We ran r2SCAN on platinum nickel germanide (Pt<sub>2</sub>NiGe) in I4/mcm and found that its absorption of a small sphere in water (400 to 700 nm) is 11 μm²/μm³ and its absorption of a small sphere in water (700 to 1350 nm) is 2.2 μm²/μm³.